Al(CH₃)₂* + RuCl₄* → Al(CH₃)₂Cl* + RuCl₃* on RuAl(110) (Al/Ru termination)
functional: RPBE//rev-vdW-DF2
activation energy E_a (reference: reactants adsorbed separately): 0.85 eV